Compound  Symmetry  Case  Theory  Remark  Result
intermetallic Co2CuAl2  I4/mmm, no. 139  -  rMS-RPBEl  -  near-Fermi-level density of states (DOS, window half-width ≈ 0.2 eV) 0.616 states/eV per atom; spin polarisation near the Fermi level -49.28 %; largest single-site spin moment (m_max) 1.341 Bohr magnetons
intermetallic SrY4Rh5  P4/mmm, no. 123  (110) surface plane, 4.8 Å film  HSE06 hybrid DFT  doubtful: it includes the strain energy of another functional's geometry  surface energy γ 1.10 J/m^2